{"formula": "Si(001) 2×1 surface without co-adsorbates", "case": "reaction SiHCl* → SiCl* + H* (decomposition of an adsorbed fragment; the group's H moves to a surface Si atom that is bonded to its site) bridging neighbouring atoms of two dimers in one row (Si and Si), 2.36 nm² surface cell", "xc": "r2SCAN+rVV10", "H-Si distance at the transition state (a bond that the reaction forms) [Å]": 1.74, "Si-H distance at the transition state (a bond that the reaction breaks) [Å]": 1.79, "lower bound on the transition state's imaginary frequency [cm-1]": 226}
{"formula": "Cl-passivated Si0.5Ge0.5(001)-(2×1) strained to the Si lattice constant (−2.0%)", "case": "reaction GeH4(g) + Cl* → H* + GeH3Cl(g) (exchange with a surface group; the two bonds swap partners) at a surface Si atom, 2.36 nm² surface cell", "xc": "r2SCAN+rVV10", "remark": "one random arrangement of the alloy", "H-Si distance at the transition state (a bond that the reaction forms) [Å]": 1.58, "Ge-Cl distance at the transition state (a bond that the reaction forms) [Å]": 2.62, "H-Ge distance at the transition state (a bond that the reaction breaks) [Å]": 1.86, "Si-Cl distance at the transition state (a bond that the reaction breaks) [Å]": 2.45, "lower bound on the transition state's imaginary frequency [cm-1]": 283}
{"formula": "4H-SiC(0001) with all other sites capped by H", "case": "reaction BH2* → BH* + H* (decomposition of an adsorbed fragment; the group's H moves to a surface Si atom that is two bonds from its site) at two neighbouring top atoms (Si-BH2 and bare Si), 0.98 nm² surface cell", "xc": "r2SCAN+rVV10", "H-Si distance at the transition state (a bond that the reaction forms) [Å]": 1.56, "B-H distance at the transition state (a bond that the reaction breaks) [Å]": 1.84, "lower bound on the transition state's imaginary frequency [cm-1]": 264}
{"formula": "otherwise clean Si(001)-2×1, with one P atom just under the site", "case": "reaction SiH3* → SiH2* + H* (decomposition of an adsorbed fragment; the group's H moves to a surface Si atom that is three or more bonds from its site, and its Si atom bonds to a surface Si atom that is two bonds from its site) at the two atoms of one dimer (Si-SiH3 and Si-H), 2.36 nm² cell", "xc": "r2SCAN+rVV10", "remark": "a bare dimer is flat rather than buckled in some state; its electronic state is in doubt", "H-Si distance at the transition state (a bond that the reaction forms) [Å]": 1.65, "Si-Si distance at the transition state (a bond that the reaction forms) [Å]": 4.23, "Si-H distance at the transition state (a bond that the reaction breaks) [Å]": 1.96, "lower bound on the transition state's imaginary frequency [cm-1]": 789}
{"formula": "clean TiN(100)", "case": "reaction C3H9Si* + H2 → C3H10Si + H* at a full inhibitor layer of chlorotrimethylsilane (bound by SiMe3Cl → SiC3H9* + Cl*; 2.2 per nm²), 1.78 nm² supercell", "xc": "r2SCAN+rVV10", "H-Si distance at the transition state (a bond that the reaction forms) [Å]": 1.87, "H-H distance at the transition state (a bond that the reaction breaks) [Å]": 0.99, "C-Ti distance at the transition state (a bond that the reaction breaks) [Å]": 2.81, "lower bound on the transition state's imaginary frequency [cm-1]": 828, "zero-point correction to the transition-state energy (relative to the separated reactants) [eV]": 0.05}